MACE-MPA-0+D3(BJ) (machine-learned potential) predicts that InGa4P3As2 (R3m, rhombohedral) has a volume of 22.3 Å³ per atom.